At the HSE06 level, BaGe2As2 (P42mc, no. 105) (+1.5% shear strain between [001] and [100]) shows a nearest-neighbor distance averaged over all atoms of 2.623 Å, a d_min(Ge–first shell) of 2.420 Å and a maximum first-shell Ge–neighbour separation r_max of 2.591 Å.
According to HSE06, antifluorite Mg2C (+2% uniaxial strain along [111], other dimensions held) has a nearest-neighbor distance averaged over all atoms of 2.348 Å, a d_min(C–first shell) of 2.348 Å and a maximum first-shell C–neighbour separation r_max of 2.393 Å.
According to HSE06, BaCuSeF (P4/nmm, no. 129) has a nearest-neighbor distance averaged over all atoms of 2.582 Å and an average nearest-neighbor distance at the 4-coordinate Ba site of 2.626 Å.
At the PBEsol level, a two-dimensional crystal of InSbSiTe4 shows a nearest-neighbor distance averaged over all atoms of 2.894 Å, a thickness d from the bottommost to the topmost atom of 10.38 Å, a unit-cell parameter a of 4.190 Å and an average nearest-neighbor distance at the 6-coordinate Si site of 2.878 Å.
According to r²SCAN, MgLaNi2Al2 (P-3m1, no. 164) (on the lattice of MgLaNi2Ga2) has a nearest-neighbor distance averaged over all atoms of 2.594 Å and an average nearest-neighbor distance at the 4-coordinate Al site of 2.447 Å.
At the r²SCAN level, In2Ga3As5 (Imm2, no. 44) (+3% biaxial strain in the (001) plane, other dimensions held) shows a nearest-neighbor distance averaged over all atoms of 2.533 Å, a d_min(As–first shell) of 2.501 Å and a maximum first-shell As–neighbour separation r_max of 2.691 Å.
According to r²SCAN, WC-type NbN (P-6m2) (+1.5% shear strain between [11-20] and [1-100]) has a nearest-neighbor distance averaged over all atoms of 2.224 Å, a d_min(N–first shell) of 2.224 Å and a maximum first-shell N–neighbour separation r_max of 2.237 Å.
According to r²SCAN, Ni3Sn4 (P-3m1, no. 164) (on the lattice of Ge3Sn4) has a nearest-neighbor distance averaged over all atoms of 2.542 Å and an average nearest-neighbor distance at the 6-coordinate Ni site of 2.584 Å.
At the PBEsol level, In2Al6N4Sb3As (Cm) (on the lattice of Ga2Al6N4Sb3As) shows a nearest-neighbor distance averaged over all atoms of 2.132 Å and an average nearest-neighbor distance at the 2-coordinate In site of 2.523 Å.
According to r²SCAN, Y3Pd2Al7 (R-3m, no. 166) (+2% uniaxial strain along [0001], other dimensions held) has a nearest-neighbor distance averaged over all atoms of 2.764 Å, a d_min(Pd–first shell) of 2.590 Å and a maximum first-shell Pd–neighbour separation r_max of 2.650 Å.
According to r²SCAN, LaNiCd (P-62m, no. 189) (on the lattice of LaNiIn) has a nearest-neighbor distance averaged over all atoms of 2.881 Å and an average nearest-neighbor distance at the 12-coordinate Cd site of 3.147 Å.
According to r²SCAN, TaMoRuRh5 (Pmm2, no. 25) (on the lattice of TaMoRuCo5) has a nearest-neighbor distance averaged over all atoms of 2.545 Å and an average nearest-neighbor distance at the 12-coordinate Rh site of 2.568 Å.
At the HSE06 level, Sn4SeS3 (Pm, no. 6) (-3.6% biaxial strain in the (010) plane, other dimensions held) shows a nearest-neighbor distance averaged over all atoms of 2.629 Å, a d_min(Se–first shell) of 2.737 Å and a maximum first-shell Se–neighbour separation r_max of 3.181 Å.
According to r²SCAN, LuInSn2 (P4/nmm, no. 129) (+3% shear strain between [110] and [001]) has a nearest-neighbor distance averaged over all atoms of 3.105 Å, a d_min(Sn–first shell) of 3.103 Å and a maximum first-shell Sn–neighbour separation r_max of 3.495 Å.
According to r²SCAN, Sc2In2Al3N7 (Cm, no. 8) (-2.4% uniaxial strain along [010], other dimensions held) has a nearest-neighbor distance averaged over all atoms of 2.067 Å, a d_min(Sc–first shell) of 2.145 Å and a maximum first-shell Sc–neighbour separation r_max of 2.321 Å.
At the r²SCAN level, Ag5Al4 (Immm, no. 71) (+2.4% biaxial strain in the (010) plane, other dimensions held) shows a nearest-neighbor distance averaged over all atoms of 2.840 Å, a d_min(Al–first shell) of 2.838 Å and a maximum first-shell Al–neighbour separation r_max of 3.002 Å.
At the PBEsol level, Hg4Te2SSe (Cm, no. 8) (on the lattice of Cd4Te2SSe) shows a nearest-neighbor distance averaged over all atoms of 2.644 Å and an average nearest-neighbor distance at the 4-coordinate Hg site of 2.702 Å.
According to PBEsol, Rh3Ir (P63/mmc, no. 194) (on the lattice of Rh3Co) has a nearest-neighbor distance averaged over all atoms of 2.620 Å and an average nearest-neighbor distance at the 12-coordinate Ir site of 2.635 Å.
At the HSE06 level, CdZn2STe2 (C222, no. 21) (+2% biaxial strain in the (001) plane, other dimensions held) shows a nearest-neighbor distance averaged over all atoms of 2.642 Å, a d_min(Zn–first shell) of 2.529 Å and a maximum first-shell Zn–neighbour separation r_max of 2.711 Å.
According to r²SCAN+D3(BJ), HfSnS2Te2 (P-3m1) (+2% biaxial strain in the (0001) plane, other dimensions held) has a nearest-neighbor distance averaged over all atoms of 2.750 Å, a d_min(Te–first shell) of 2.864 Å and a maximum first-shell Te–neighbour separation r_max of 2.864 Å.
According to r²SCAN, Sc4AlInSi4 (P4/m) (+6.75% shear strain between [110] and [001]) has a nearest-neighbor distance averaged over all atoms of 2.556 Å, a d_min(Al–first shell) of 2.577 Å and a maximum first-shell Al–neighbour separation r_max of 2.579 Å.
According to PBEsol, Ru5CoNi (R3m) (on the lattice of Fe5CoNi) has a nearest-neighbor distance averaged over all atoms of 2.363 Å and an average nearest-neighbor distance at the 12-coordinate Ru site of 2.454 Å.
At the r²SCAN level, Mg3Pt2Al4 (C2/m, no. 12) (on the lattice of Mg3Pt2Ga4) shows a nearest-neighbor distance averaged over all atoms of 2.575 Å and an average nearest-neighbor distance at the 10-coordinate Al site of 2.822 Å.
At the r²SCAN level, W2CrMn (Fm-3m, no. 225) (on the lattice of V2CrMn) shows a nearest-neighbor distance averaged over all atoms of 2.489 Å and an average nearest-neighbor distance at the 8-coordinate W site of 2.489 Å.